At the Stillinger-Weber (force field) level, the (11-20) surface of CdHgZn3Te5 (space group R3m) (8.8 Å film) shows a surface energy of 0.6 J/m².
At the GGA-PBEsol level, a neutral Zn vacancy in Hf3Co2Zn3 (space group P31m) (24-atom cell) shows a density of states within about 0.4 eV of the Fermi level of 0.677 states/eV per atom.
According to MACE-MPA-0 (machine-learned potential), Ti₆V₂FePt₃N₃ (space group C2/m) has a shear modulus (Hill average) of 81.20 GPa, a Young's modulus (Hill average) of 214.4 GPa, a highest zone-centre vibration of the computed cell of 625.7 cm⁻¹, an energy of mixing from Ti2VPtN and Ti2FePtN in the P4/mmm structure of 7.016 meV/atom, a Poisson's ratio (Hill average) of 0.320 and a longitudinal speed of sound in a polycrystal of 5.777 km/s.
According to BLYP, Ca5MgSe6 (space group P-62m) (remark: doubtful: it includes the strain energy of another functional's geometry) has an energy of mixing from MgSe and CaSe in the P63mc structure of 25.72 meV/atom.
At the M06-SX level, HfAsO4F (space group C2/m) shows a computed widest gap near the Fermi level of 7.461 eV and a computed gap between filled and empty levels of 7.461 eV.
At the HSE level, the (100) surface of MgZrTiO5 (space group C2/m) (10.0 Å film) shows a computed band gap of 4.4 eV.
At the HSE level, Mg substituting for Mn in MnZnGa2 (space group P4/mmm) (1 in 8) shows a substitution energy of 0.4 eV.
At the BLYP level, a (100)-oriented surface of Au₃Al₂ (space group Pnma) (6.0 Å film) shows a work function of 4.0 eV.
According to r2SCAN+rVV10, Rb₂Ag₂ZrSe₂Te₂ (space group C2) has a computed widest gap near the Fermi level of 1.990 eV and a computed gap between filled and empty levels of 1.990 eV.
According to r²SCAN, a (100)-oriented surface of La₇Bi₃N₂ (space group Cmmm) (7.7 Å film) has a work function of 2.6 eV.
At the r²SCAN level, Y₂NiPdAs₂ (space group Pmc2₁) (remark: doubtful) shows a formation energy of -1.2 eV per atom.
According to GGA-PBEsol, ordered Hf₀.₆Ti₀.₄N (space group I4/mmm) has a density of states within about 0.4 eV of the Fermi level of 0.387 states/eV per atom.
According to r2SCAN+D3(BJ), a neutral indium-on-selenium antisite (In_Se) (site 4 of 4) in In₃Se₂S (space group P3m1) (48-atom cell, from the pure elements) (remark: doubtful) has a formation energy of 3.1 eV.
At the HSE level, an aluminum-on-germanium substitution (Al_Ge) in ScGe (space group C2/c) (1 in 14) (remark: doubtful: it includes the strain energy of another functional's geometry) shows a substitution energy of 0.7 eV.
At the GGA-PBEsol level, a silicon-on-phosphorus substitution (Si_P) in KMoPO₅Cl (space group P4/nmm) (1 in 4) shows a substitution energy of -1.3 eV.
As measured, bulk Nb3Au (phase not stated) has a band gap of 0 eV (a metal, no gap). At the HSE level, a (110)-oriented surface of Nb₃Au (space group P4/mmm) (4.8 Å film) shows a computed band gap of 0.0 eV.
At the r²SCAN level, an aluminum-on-chromium substitution (Al_Cr) in L12 CrPt₃ (space group Pm3̄m) (1 in 8) shows a density of states within about 0.4 eV of the Fermi level of 1.048 states/eV per atom, a spin polarisation near the Fermi level of 46.30 %, a net spin moment of the cell of 21.35 μB and a largest spin moment on one atom of 3.240 μB.
According to Stillinger-Weber (force field), Cd₄HgS₂Se₃ (space group R3m) has a bulk modulus of 56 GPa.
According to GGA-PBEsol, a (010)-oriented surface of CrPd₂Au₆ (space group C2/m) (7.9 Å film) (remark: not the ground state) has a work function of 5.0 eV.
At the PET-OMAD-S (machine-learned potential) level, a (112̄0)-oriented surface of LaAu₄AgGa₂ (space group R3̄m) (11.1 Å film) shows a surface energy of 0.8 J/m².
According to HSE, a lead-on-antimony substitution (Pb_Sb) in SrZn₃Sb₃ (space group R3̄) (1 in 12) has a density of states within about 0.4 eV of the Fermi level of 0.294 states/eV per atom.
According to PBEsol+DMFT, Pd substituting for Pb in galena (PbS) (space group Fm-3m) (1 in 16) has a largest lasting moment of a d shell in the paramagnet of 0.507 μB and a largest instantaneous moment of a d shell of 0.933 μB.
According to HSE, the neutral sulfur vacancy (V_S) (site 6 of 6) in Zn₇S₆Te (space group R3m) (42-atom cell, from the pure elements) has a formation energy of 3.8 eV.
According to r2SCAN+SOC, a (100)-oriented surface of Ba₂TiSe₄ (space group I4/mmm) (7.4 Å film) (remark: doubtful: the cell's symmetry or starting geometry may have kept it from a lower structure) has an ionization energy of 4.3 eV.